Within r²SCAN, RbBC4N4 (I41/a) is found to have a formation energy per atom of -0.03 eV atom⁻¹.
Ni5SiSe2 (I4/mmm) was studied in r2SCAN+rVV10, where its formation energy per atom equals -0.42 eV atom⁻¹.
Within r²SCAN, Li3Ca4Zn5 (P-6m2) is found to have a formation energy per atom of -0.18 eV atom⁻¹.
Within r²SCAN, YMnCo4 (P-6m2) is found to have a formation energy per atom of -0.13 eV atom⁻¹.
Within r²SCAN, Cs3Y2Sb3 (Pmmn) is found to have a formation energy per atom of -0.86 eV atom⁻¹.
K3Co3GeO8 (P-4) was studied in r2SCAN+U, where its formation energy per atom equals -1.53 eV atom⁻¹.
Within r2SCAN+U, CrSiO3 (Pnma) is found to have a formation energy per atom of -2.55 eV atom⁻¹.
Within r2SCAN+rVV10, GaF3·2H2O (C2/m) is found to have a formation energy per atom of -1.83 eV atom⁻¹.
Within r²SCAN, Y5Ni2Sb (I4/mcm) is found to have a formation energy per atom of -0.56 eV atom⁻¹.
Within r²SCAN, Fe3Ge4As3 (Im-3m) is found to have a formation energy per atom of 0.09 eV atom⁻¹.
Cs2NaGaH6 (Fm-3m) was studied in r²SCAN, where its formation energy per atom equals -0.22 eV atom⁻¹.
Within r²SCAN, Ba2PbSbO6 (R-3) is found to have a formation energy per atom of -2.17 eV atom⁻¹.